Compound, Space group, Case, Functional, Remark, Result
Ti₅Si₃ (pentatitanium trisilicide), "P6₃/mcm, #193", "vanadium impurity atoms dissolved, rich limits set by the pure elements or spontaneous vacancies, ignoring other compounds", optB86b-vdW on r²SCAN geometries, the same calculation in r2SCAN missed its lab check, "equilibrium activation energy of diffusion by Ti vacancies, from its most stable site (Ti-rich) 5.82 eV; equilibrium activation energy of diffusion by Ti vacancies, from its most stable site (Si-rich) 4.58 eV"
Ti₂N (dititanium nitride), "P4₂/mnm, #136", "rhodium impurity atoms dissolved, rich limits set by the pure elements or spontaneous vacancies, ignoring other compounds", RPBE on r²SCAN geometries, the same calculation in r2SCAN missed its lab check, "equilibrium activation energy of diffusion by Ti vacancies, from its most stable site (Ti-rich) 5.11 eV; equilibrium activation energy of diffusion by Ti vacancies, from its most stable site (N-rich) 3.34 eV"
TiSi₂ (titanium disilicide), "Cmcm, #63", "molybdenum impurity atoms dissolved, rich limits set by the pure elements or spontaneous vacancies, ignoring other compounds", r²SCAN, this method missed its lab check, "equilibrium activation energy of diffusion by Ti vacancies, from its most stable site (Ti-rich) 8.29 eV; equilibrium activation energy of diffusion by Ti vacancies, from its most stable site (Si-rich) 6.39 eV"